Calculated properties

1. alpha-quartz GeO₂, (0001) surface plane, 13.4 Å film: r²SCAN calculated band gap 3.85 eV; vs lab value: bulk GeO2 (hexagonal, quartz type, P3121): band gap = 6.6 eV